Simulation summary

crystal  space group  method  remark  result
Mn$_{2}$Co$_{2}$SiGe  #187  MACE-MPA-0 (machine-learned potential)  -  G$_{Hill}$ 70.76 GPa; modulus of elasticity (Hill average) 182.5 GPa; C$_{11}$ 328.3 GPa; C$_{12}$ 137.7 GPa; C$_{13}$ 59.26 GPa; C$_{33}$ 200.4 GPa
CsKNaP  P-3m1  PET-OMat-S (machine-learned potential)  doubtful: it relaxed to a cell whose proportions differ from the given one's by over 8%  G$_{Hill}$ 5.48 GPa; modulus of elasticity (Hill average) 12.94 GPa; C$_{11}$ 26.81 GPa; C$_{12}$ 6.79 GPa; C$_{13}$ 3.10 GPa; C$_{33}$ 4.26 GPa
RuCoCu$_{2}$Al$_{6}$  #156  MACE-MPA-0 (machine-learned potential)  -  G$_{Hill}$ 75.33 GPa; modulus of elasticity (Hill average) 189.9 GPa; C$_{11}$ 220.5 GPa; C$_{12}$ 79.27 GPa; C$_{13}$ 76.06 GPa; C$_{33}$ 291.9 GPa
PdPt2AgO6  Cmmm  MACE-MPA-0 (machine-learned potential)  -  G$_{Hill}$ 52.52 GPa; modulus of elasticity (Hill average) 141.1 GPa; maximum zone-centre vibrational frequency of the computational cell 582.7 cm-1; energy of mixing ΔE$_{mix}$ (reference states: Pt$_{3}$AgO$_{6}$ and Pd$_{3}$AgO$_{6}$, both in space group Cmmm) -37.30 meV/atom; ν$_{H}$ 0.343; longitudinal acoustic velocity (polycrystalline average) 4.784 km s⁻¹
W$_{3}$OsS$_{4}$  #2  DFT-r2SCAN  -  G$_{Hill}$ 80.76 GPa; modulus of elasticity (Hill average) 206.2 GPa; ν$_{H}$ 0.277; longitudinal acoustic velocity (polycrystalline average) 4.830 km s⁻¹; polycrystalline transverse sound velocity 2.684 km s⁻¹; θ$_{D}$ from elastic constants 352.4 K
Ti$_{5}$Pt$_{4}$Pd  #123  EAM (force field)  -  G$_{Hill}$ 33.98 GPa; modulus of elasticity (Hill average) 94.87 GPa; C$_{11}$ 201.2 GPa; C$_{12}$ 102.0 GPa; C$_{13}$ 145.6 GPa; C$_{33}$ 188.8 GPa
Sn$_{2}$Ge$_{2}$S$_{3}$Se$_{5}$  #6  rVV10  -  G$_{Hill}$ 16.32 GPa; modulus of elasticity (Hill average) 42.42 GPa; ν$_{H}$ 0.300
Fe$_{4}$P$_{2}$O$_{11}$  #2  SevenNet-l3i5 (machine-learned potential)  not the ground state  G$_{Hill}$ 60.46 GPa; modulus of elasticity (Hill average) 154.9 GPa; maximum zone-centre vibrational frequency of the computational cell 1008 cm-1; ν$_{H}$ 0.281; longitudinal acoustic velocity (polycrystalline average) 6.987 km s⁻¹; polycrystalline transverse sound velocity 3.857 km s⁻¹